Calculated properties

crystal, space group, case, functional, remark, result
In3Ga4Sb3As4, #160, under 4.5 GPa, GAM, -, volume per atom 28 Å^3/atom
Al5Zn, #51, -, hybrid DFT (HSE06), -, volume per atom 16 Å^3/atom
Y2MnNi4P3, #115, -, MS1, -, calculated band-gap energy 0.0 eV
AgLi2LaBi2, #164, -, DFT (r2SCAN), -, B0 46 GPa
CaNiO2, #123, -, DFT (r2SCAN), -, net magnetization 0.1 μ_B/atom
Sn4HgSeTe4, I4mm, +4.5% shear strain between [110] and [001], DFT (r2SCAN), -, ⟨dNN⟩ 2.992 Å; minimum first-shell distance around Te 3.074 Å; maximum first-shell bond length around tellurium 3.480 Å
Aurivillius-phase BaBi2Nb2O9, -, -, TASK, -, hole effective mass (harmonic mean over directions) 1.532 m_e; median optical transition energy 7.534 eV
Sc4AgNi2Cd, #166, -, PET-OMat-S (machine-learned potential), -, Hill-averaged shear modulus GH 21.80 GPa; Young's modulus (Voigt–Reuss–Hill average) 60.26 GPa; elastic tensor component C11 118.1 GPa; elastic tensor component C12 71.32 GPa; elastic tensor component C13 65.24 GPa; elastic tensor component C33 124.5 GPa
K2BaCd2S4, C2/m, -, hybrid DFT (HSE06), -, volume per atom 31 Å^3/atom
spinel Ni2GeO4, -, under 7.5 GPa, PBEsol+DMFT, -, largest long-lived d-shell local moment in the paramagnetic state 1.865 Bohr magnetons; maximum instantaneous local moment of a d shell 1.901 Bohr magnetons
Cr3Si-type Mo3Pt, -, "under biaxial strain of +2% in the (001) plane, other dimensions fixed", MACE-MPA-0 (machine-learned potential), -, E_strain 22.99 meV atom⁻¹; half-trace of the in-plane stress tensor (compression negative) 10.76 GPa
PbBeZn2Te4, #156, -, DFT (LDA), -, hole effective mass (harmonic mean over directions) 0.316 m_e
SbGaF6, #148, -, SevenNet-l3i5 (machine-learned potential), without LO-TO splitting, highest phonon wavenumber at q = 0 (without LO–TO splitting) 527 cm^-1
ScTi3Bi2P2, P3m1, -, DFT (r2SCAN), -, volume per atom 20 Å^3/atom
MoN, #216, -, MS1, -, density of electronic states g(E) within roughly 0.2 eV on either side of the Fermi level 1.079 states/eV per atom; average electron speed at the Fermi level 3.658 10⁵ m/s; ΔE (vs. P63/mmc phase) 409.8 meV atom⁻¹
B2 IrAl, Pm-3m, "+1.5% biaxial strain in the (111) plane, other dimensions held", DFT (r2SCAN), -, density of electronic states g(E) within roughly 0.2 eV on either side of the Fermi level 0.290 states/eV per atom; E_strain 10.84 meV atom⁻¹; half-trace of the in-plane stress tensor (compression negative) 8.305 GPa
Nb2CN, P-3m1, -0.75% biaxial strain in the (10-10) plane, DFT (r2SCAN), -, volume per atom 11 Å^3/atom
IrAg2CuAl4, #156, -, SCAN, -, density of electronic states g(E) within roughly 0.2 eV on either side of the Fermi level 0.212 states/eV per atom
KCdCrBr6, #149, -, PBEsol+DMFT, -, largest long-lived d-shell local moment in the paramagnetic state 3.163 Bohr magnetons; maximum instantaneous local moment of a d shell 3.332 Bohr magnetons
Sc3Co2Ag3, #189, -, SevenNet-l3i5 (machine-learned potential), -, B0 95 GPa
CePt4In, #216, -, DFT (r2SCAN), -, volume per atom 18 Å^3/atom
HfNbF6, #225, biaxially strained by -0.5% in the (111) plane, DFT (r2SCAN), -, a-axis lattice constant 8.283 Å; mass per unit volume 4.506 g/cm³; ⟨dNN⟩ 2.026 Å; minimum first-shell distance around F 2.012 Å; maximum first-shell bond length around fluorine 2.130 Å; strain perpendicular to the (111) plane 1.058 %
Mg2Zn2SiGeO8, Cm, at 16 GPa, DFT-PBEsol, -, a-axis lattice constant 10.15 Å; unit-cell parameter b 5.695 Å; cell length c 6.115 Å; mass per unit volume 4.945 g/cm³; ⟨dNN⟩ 1.771 Å; minimum first-shell distance around Mg 1.870 Å
BaLa5Te8, I-4, -, DFT (LDA), doubtful: it includes the strain energy of another functional's geometry, formation energy from the elements -1.6 eV/atom